CuGaCOCl4 (space group P-1)
functional: r2SCAN + SOC
VB spin splitting: 0.00 meV
linear spin-splitting coefficient for holes: 0.00 eV Å
spin-orbit-induced spin splitting in the conduction band: 0.00 meV
CB spin-splitting coefficient α: 0.00 eV Å

Mg2NiI6 (space group P-31m)
functional: r2SCAN+U+rVV10
m_e* (∥ ab): 8.4 mₑ
electron effective mass along the c axis: 40 mₑ

BaLaMg4Pt2 (space group Amm2, No. 38)
functional: r2SCAN
R at λ = 450 nm: 51 %
R at λ = 550 nm: 57 %
R at λ = 633 nm: 58 %
R at λ = 650 nm: 57 %

V4O7F5 (space group P1, No. 1)
functional: r2SCAN+U shifted to the HSE06 gap
n(0): 2.13
electronic dielectric constant: 4.52
589 nm refractive index: 2.26
long-wavelength refractive-index anisotropy: 0.168
Δn at 589 nm: 0.234
E_onset (direct absorption, α = 1/μm): 2.21 eV